Computed values

* monoclinic Zr2SOH2Br2 [Pm]: revTPSS (remark: doubtful: it includes the strain energy of another functional's geometry) ΔH_mix relative to ZrSHBr (R3m) and ZrOHBr (R3m) 1.461 meV atom⁻¹
* rhombohedral Zr4S3OH4Br4 [R3m]: rMS-RPBEl (remark: doubtful: it includes the strain energy of another functional's geometry) ΔH_mix relative to ZrSHBr (R3m) and ZrOHBr (R3m) -3.965 meV atom⁻¹